Computed values

crystal	case	theory	remark	isotropic ²⁰⁹Bi hyperfine coupling a [MHz]	axial ²⁰⁹Bi hyperfine coupling b (A∥ = a + 2b) [MHz]
A-La2O3	Bi substituting for La (Bi_La), charge +1, spin 1/2, about C3v symmetry, nucleus: Bi with 4 O at 2.13 to 2.14 Å, part of the defect, 2.13 Å from the atom with the most spin	DD-PBE0 on HSE06 geometries	this charge is never the stable one; the isotropic part lacks core polarization	16566	155